Calculated properties

Task: estimate the r2SCAN+rVV10 with spin–orbit coupling result for a freestanding hexagonal BN monolayer with one B atom replaced by O and one H atom adsorbed next to it (remark: the electrons may not be bound; such values missed their lab check).
Answer: (-2/-1) charge transition level above the VBM 5.88 eV and CTL (-1/-2) w.r.t. vacuum -0.17 eV

Q: What does G0W0 from r2SCAN + r2SCAN relaxation energies give for As on the B site (AsB) in c-boron phosphide (remark: not converged with the cell's size; not checked against measurements)?
A: The (+1/+2) charge transition level above the VBM is 1.07 eV.

Task: estimate the r2SCAN+rVV10 result for H interstitial impurity inside a free-standing octahedral (1T) PtSe₂ monolayer (remark: such values missed their lab check).
Answer: (-1/0) charge transition level above the VBM 1.16 eV, (-1/0) charge transition level below the CBM 0.41 eV and CTL (0/-1) w.r.t. vacuum -4.79 eV

Task: estimate the hybrid DFT (HSE06) result for the B–B complex (BC–BSi) in 3C-silicon carbide (lowest formation energy configuration for each q) (remark: not checked against measurements).
Answer: (-1/0) charge transition level above the VBM 1.52 eV, pressure coefficient of the (0/-1) charge transition level with respect to the valence band edge -7 meV/GPa and ∂(E_CBM − ε(0/-1))/∂P 4 meV/GPa

Task: estimate the DD-RSH-CAM result for W on the Hf site (WHf) in HZO (space group P-1) (ordered alloy) (remark: spin-orbit coupling matters here, and is left out; less sure for a partly filled d or f shell; a charge may not be stable; the carriers may be the host's own).
Answer: (-2/-1) charge transition level above the VBM 6.23 eV and (-2/-1) charge transition level below the CBM 0.28 eV

Task: estimate the r2SCAN+rVV10 with spin–orbit coupling result for isolated sodium adatom on an unsupported 2H-WS₂ monolayer (remark: a shallow level, mostly set by the cell's size; depends on the cell's size; such values missed their lab check).
Answer: (0/+1) charge transition level above the VBM 1.33 eV, (0/+1) charge transition level below the CBM 0.39 eV and CTL (+1/0) w.r.t. vacuum -4.40 eV

When GaN (P63mc) is measured, the defect level above the valence band is 225 meV (for Mg, acceptor).
Task: estimate the hybrid DFT (HSE06) result for Mg on the Ga site (MgGa) in wurtzite gallium nitride (lowest formation energy configuration for each q) (remark: not checked against measurements).
Answer: (-1/0) charge transition level above the VBM 0.22 eV, pressure coefficient of the (0/-1) charge transition level with respect to the valence band edge 1 meV/GPa and ∂(E_CBM − ε(0/-1))/∂P 37 meV/GPa

Q: What does r2SCAN+rVV10 with spin–orbit coupling give for W_i (intralayer) in free-standing monolayer 2H-WSe₂ (remark: the same atoms are lower as another defect; such values missed their lab check)?
A: The (0/+1) charge transition level above the VBM is 0.13 eV, the (0/+1) charge transition level below the CBM is 1.28 eV, the CTL (+1/0) w.r.t. vacuum is -4.96 eV, the (-1/0) charge transition level above the VBM is 1.41 eV, the (-1/0) charge transition level below the CBM is 0.00 eV and the CTL (0/-1) w.r.t. vacuum is -3.67 eV.